Calculated properties

| Crystal | Space group | Functional | Largest local d moment surviving at long times in the paramagnet [Bohr magnetons] | Largest instantaneous d-electron local moment [Bohr magnetons] | m*/m$_{band}$ |
|---|---|---|---|---|---|
| Pd$_{5}$Al$_{3}$ | Cmmm | PBEsol+DMFT | 0.015 | 0.690 | 1.019 |